crystal; space group; case; functional; remark; result
bare, unpassivated (-111) surface of the monoclinic polymorph of ZrO2; -; "surface Zr atom (bonded to 6 O, and to F of the adsorbate; 1.3 Å below the adsorbate-free surface's top heavy atom) beside reacted SiMe3F (split into C3H9Si (on O) and F (on Zr)), adsorbed at a surface density of 0.75 × 10¹⁴ per cm²"; PBEsol ΔSCF on r²SCAN+rVV10 geometries; "its lab check passed, but had no case like this; its calibration, in a metal, may not carry over; other products may be lower; less sure for a transition metal in a compound"; core-level Zr 3d5/2 binding energy (from the vacuum level of the adsorbate-free surface, calibrated to one measured line) 186.54 eV
a-InGaZnO4; -; "O atom (bonded to 1 In and 3 Zn; 3.72 Å from the defect) at an O vacancy (charge +2; the missing O was bonded to 1 In, 1 Ga and 2 Zn; nearest metals Zn at 2.2 Å, Zn at 2.4 Å, Ga at 2.5 Å, In at 2.6 Å and Ga at 3.5 Å)"; HSE06 on r²SCAN geometries; "such values missed their lab check; a learned potential made the glass"; quadrupole coupling C_Q of ¹⁷O 3.58 MHz
NiAl; Pm-3m; vacancy-assisted vanadium migration, at a Ni lattice site with a paired Ni vacancy, rich limits bounded by the pure elements or by spontaneously forming vacancies, no competing compounds included; optB86b-vdW on r²SCAN geometries; "the same calculation in r2SCAN missed its lab check; an upper bound; diffusion in real samples may be far faster"; "activation energy of diffusion with equilibrium vacancies (Ni-rich) 3.53 eV; activation energy of diffusion with equilibrium vacancies (Al-rich) 2.46 eV"
3C-SiC; -; Fe_Si center, total magnetization (μB): 3 for q = +1, 4 for q = 0; HSE06; "from an extrapolated curve; such barriers missed their lab check, and real ones can be far lower"; "classical capture barrier from the configuration-coordinate curves (electron capture at charge +1) 1.51 eV; classical capture barrier from the configuration-coordinate curves (hole capture at charge 0) 0.08 eV"
isolated Ti adatom at a close-packed step edge of Rh(100); -; -; PBEsol; the same calculation in r2SCAN+rVV10 missed its lab check on barriers; "hopping barrier on the upper terrace 0.752 eV; hopping barrier along the step's foot 0.679 eV; barrier for descending the step by a hop, from its upper edge 1.316 eV; Ehrlich-Schwoebel barrier by a hop (descent saddle less terrace saddle) 0.806 eV; barrier for descending the step by exchange, from its upper edge 0.835 eV; Ehrlich-Schwoebel barrier by exchange (descent saddle less terrace saddle) 0.325 eV"
nitrogen dangling bond with two Ga neighbours and one Al neighbour plus an added F atom, near the interface of Si3N4 grown on the polar faces of Al0.25Ga0.75N; -; N-face Al0.25Ga0.75N(000-1)/Si3N4, interface no. 2, 1.1 Å on the Al0.25Ga0.75N side; HISS; "one site in one model; the site was built around H, so may be tight; a lower structure may be missing; the passivant doesn't stay bonded at the defect; the defect moves or rebonds away from this site; its depth differs with its charge; not checked against measurements"; "binding energy (positive if bound) relative to a free F atom (charge -1 before and after) 3.00 eV; binding energy (positive if bound) relative to a free F atom (Fermi level at mid-gap of Al0.25Ga0.75N) 3.00 eV; binding energy (positive if bound) relative to a free F atom (Fermi level at the CBM of Al0.25Ga0.75N) 5.00 eV"
metal-ferroelectric-metal stack of (111)-oriented Pca2_1 Hf0.5Zr0.5O2 and Pt(111) electrodes at zero bias; -; 8-cation-layer film, cation-ordered, strained fcc Pt electrodes matching the film, abrupt single domain, cubic fluorite taken as zero polarization, at the interface behind the polarization vector; r²SCAN+rVV10; "not checked against measurements; an electrode reconstructed"; "distance from the film's outermost cations to the electrode's first plane 3.01 Å; buckling of the electrode's first plane 0.18 Å; Bader charge of the nearer half of the electrode 0.44 e/nm²; mean Bader charge of the film's outermost O -1.21 e; greatest height of the film's O beyond its outermost cations 1.09 Å"
tetragonal P4mm KNbO3(001) ferroelectric capacitor with Au(001) electrodes under short-circuit boundary conditions; -; film of 16 cation planes, NbO2 (bottom) and KO (top) terminations, fcc Au electrodes coherently strained to the film, sharp interfaces, monodomain, spontaneously switched from P down to P up; PBEsol with a finer k-mesh on r²SCAN+rVV10 geometries; "the same calculation in HSE06 missed its lab check; sensitive to the k-mesh; a band edge is near the Fermi level in r2SCAN+rVV10, so carriers may spill into the film"; "electron barrier (interface that the polarization points away from) 0.18 eV; electron barrier (interface that the polarization points toward) 1.34 eV; hole barrier (interface that the polarization points away from) 1.38 eV; hole barrier (interface that the polarization points toward) 0.22 eV"
Si–Ge bond oxidation in Si(GeH3)(OH)2-GeH3 (SiGe model cluster) by aqueous HO2⁻; -; no additional explicit water molecules, 1 M etchant, stepwise oxidation; ωB97M-V/SMD//B3LYP-D4; "this method missed its lab check; with so few waters the barrier may be far off; ωB97M-V's barriers for Ge and SiGe are far above those from measured etch rates"; "Gibbs energy barrier at 25 °C (largest rise from the reactants or any minimum reached first) 30.7 kJ/mol; log10 of the Eyring rate per bond in s⁻¹ (25 °C, 1 mol/L of etchant) 7.4"
NiSi (MnP-type), (101) twin boundary, Mn on Si site; -; solute on the Si site 1.8 Å away from the interface plane, boundary area of 1.01 nm² per solute atom; r²SCAN; not checked against measurements; segregation energy from a substitutional site in bulk NiSi (negative if bound) -0.07 eV
monoclinic HfO2; P21/c; C_O-Y_Hf complex, most stable geometry for each charge state; r²SCAN; not checked against measurements; "transition level above valence band (+2/0) 2.29 eV; pressure coefficient of the transition level's height above the valence band (+2/0) 20 meV/GPa; pressure coefficient of the transition level's depth below the conduction band (+2/0) -15 meV/GPa"
bare Ir(111); -; ordered monolayer of the phosphonic acid C6H7O3P (R-PO(OH)2 → RPO3H* + ½ H2, R = phenyl), 5.24 molecules per nm², 2 per cell; r²SCAN+rVV10 on rev-vdW-DF2 geometries; "this kind of calculation missed its lab check; such changes were mostly too negative"; change in work function on coating -3.19 eV